[r2SCAN-L] MgYAg6 (C2/m): density of states within about 0.4 eV of the Fermi level = 0.388 states/eV per atom
[r2SCAN+SOC] Sr2Cu4GeAs3 (P-4m2), neutral Ge-on-As antisite (5-fold site), 30-atom cell: density of states within about 0.4 eV of the Fermi level = 0.315 states/eV per atom
[r2SCAN+D3(BJ)-ATM] Zr4InN2 (Cmcm), Cd substituting for In, 1 in 4: density of states within about 0.4 eV of the Fermi level = 0.362 states/eV per atom
[r2SCAN meta-GGA] IrNi2InB (P2/m), C substituting for B, 1 in 6: density of states within about 0.4 eV of the Fermi level = 0.464 states/eV per atom
[HSE06 hybrid DFT] B11 TiAu (P4/nmm), substitutional Mg on the Ti site (MgTi), 1-in-16 replacement: density of states within about 0.4 eV of the Fermi level = 0.443 states/eV per atom
[r2SCAN meta-GGA] LaRhGa3 (I4mm), neutral Rh-on-Ga antisite (5-fold site), 25-atom cell: density of states within about 0.4 eV of the Fermi level = 0.546 states/eV per atom
[r2SCAN meta-GGA] TaNi7As2 (I4/mmm): density of states within about 0.4 eV of the Fermi level = 0.663 states/eV per atom
[DFT (PBEsol)] La6RuNi4Al3Sn (P-6m2), neutral Ru-on-Al antisite (RuAl), 30 atoms per supercell (remark: doubtful: the average over energy may be far from the value at the Fermi level itself, and can even change the other way): density of states within about 0.4 eV of the Fermi level = 0.855 states/eV per atom
[optB86b-vdW] Pd5Zn (C2/m): density of states within about 0.4 eV of the Fermi level = 1.161 states/eV per atom
[LAK] Ta4C5 (I4/m): density of states within about 0.4 eV of the Fermi level = 0.303 states/eV per atom
[HSE06 hybrid DFT] Ti3Al3Si2C4 (P-3m1), neutral Al-on-Ti antisite (AlTi) (6-fold site), 48 atoms per supercell (remark: doubtful: the cells may differ in a second way, such as a distortion that only some of them made, so their differences needn't come from the stated change): density of states within about 0.4 eV of the Fermi level = 0.151 states/eV per atom
[r2SCAN meta-GGA] SrCoGa5 (P4/mmm), substitutional Al on the Ga site (AlGa) (12-fold site), 1-in-20 replacement: density of states within about 0.4 eV of the Fermi level = 0.401 states/eV per atom